reaction Rh(cod)(Cp)* → Rh(cod)* + (Cp)* on Rh(111) precovered with 5.1 O per nm², 1.57 nm² cell, cod: 1,5-cyclooctadiene by RPBE//rev-vdW-DF2 (remark: the saddle is mainly another motion than the bond's breaking; the reactant is unbound in this method, so this means little) → E_TS − E_IS, with the adsorbed reactant as initial state 0.60 eV